DFT results

At the MACE-MPA-0 (machine-learned potential) level, In2ScYN4 (P2/m) (under uniaxial strain of -0.5% in the [100] direction) shows an elastic strain energy of 0.179 meV atom⁻¹ and a uniaxial stress (tension positive) of -0.893 GPa.